Calculations on Cs2PdI2Br4 in I4/mmm, #139 with r²SCAN+rVV10 yield a √⟨u_c²⟩ of Cs at 298 K of 0.158 Å, a 298 K rms displacement ⟨u_⊥c²⟩^(1/2) of cesium atoms of 0.189 Å, a √⟨u_c²⟩ of Pd at 298 K of 0.129 Å, a 298 K rms displacement ⟨u_⊥c²⟩^(1/2) of palladium atoms of 0.127 Å, a √⟨u_c²⟩ of I at 298 K of 0.146 Å and a 298 K rms displacement ⟨u_⊥c²⟩^(1/2) of iodine atoms of 0.169 Å.
Calculations on CrPSeS3 in C2/m, #12 with r²SCAN+rVV10 yield an RMS atomic displacement (Cr, a axis, 298 K) of 0.082 Å, an rms vibrational amplitude of Cr in the b direction at 298 K of 0.087 Å, a √⟨u_c²⟩ of Cr at 298 K of 0.113 Å, an RMS atomic displacement (P, a axis, 298 K) of 0.081 Å, an rms vibrational amplitude of P in the b direction at 298 K of 0.095 Å and a √⟨u_c²⟩ of P at 298 K of 0.110 Å.
Calculations on La2NHTe in I-4m2, #119 with r²SCAN yield a √⟨u_c²⟩ of Te at 298 K of 0.104 Å and a 298 K rms displacement ⟨u_⊥c²⟩^(1/2) of tellurium atoms of 0.094 Å.
Calculations on Tb(HCO2)3 (terbium formate) in R3m, #160 with r²SCAN yield a √⟨u_c²⟩ of O at 298 K of 0.096 Å and a 298 K rms displacement ⟨u_⊥c²⟩^(1/2) of oxygen atoms of 0.112 Å.
With r²SCAN, we obtain for Na2BaCuV2O8 in C2/c, #15 an RMS atomic displacement (Na, a axis, 298 K) of 0.142 Å, an rms vibrational amplitude of Na in the b direction at 298 K of 0.127 Å, a √⟨u_c²⟩ of Na at 298 K of 0.105 Å, an RMS atomic displacement (Ba, a axis, 298 K) of 0.099 Å, an rms vibrational amplitude of Ba in the b direction at 298 K of 0.105 Å and a √⟨u_c²⟩ of Ba at 298 K of 0.083 Å.
Calculations on Hf2ZrPd4Sb4 in I-42m with r²SCAN yield a √⟨u_c²⟩ of Sb at 298 K of 0.075 Å and a 298 K rms displacement ⟨u_⊥c²⟩^(1/2) of antimony atoms of 0.076 Å.
Calculations on SrMnO(BO3) in Pnma, #62 with r²SCAN+U yield an RMS atomic displacement (Sr, a axis, 298 K) of 0.078 Å, an rms vibrational amplitude of Sr in the b direction at 298 K of 0.097 Å, a √⟨u_c²⟩ of Sr at 298 K of 0.071 Å, an RMS atomic displacement (Mn, a axis, 298 K) of 0.083 Å, an rms vibrational amplitude of Mn in the b direction at 298 K of 0.066 Å and a √⟨u_c²⟩ of Mn at 298 K of 0.067 Å.
With r²SCAN+rVV10, we obtain for AuPClF3 in Pnma, #62 an RMS atomic displacement (Cl, a axis, 298 K) of 0.169 Å, an rms vibrational amplitude of Cl in the b direction at 298 K of 0.173 Å, a √⟨u_c²⟩ of Cl at 298 K of 0.202 Å, an RMS atomic displacement (F, a axis, 298 K) of 0.187 Å, an rms vibrational amplitude of F in the b direction at 298 K of 0.208 Å and a √⟨u_c²⟩ of F at 298 K of 0.180 Å.